We ran PET-OMat-S (machine-learned potential) on Mn₃Sn₂Al (#65) (remark: not the ground state) and found that its minimum optical phonon frequency ω_min at the Γ point (imaginary modes negative) is 104.7 cm^-1.
We ran HSE on In3GaAs4 (Amm2) (remark: doubtful: it includes the strain energy of another functional's geometry) and found that its ΔE_mix vs. P42/mnm InAs and P42/mnm GaAs is 17.14 meV/atom.
When TlAlPAs (#115) is calculated with GGA-PBEsol, the minimum optical phonon frequency ω_min at the Γ point (imaginary modes negative) is 35.08 cm^-1.
When Ru₂Ge (#225) is calculated with BEEF-vdW (remark: without LO-TO splitting), the top zone-centre optical mode is 262 cm^-1.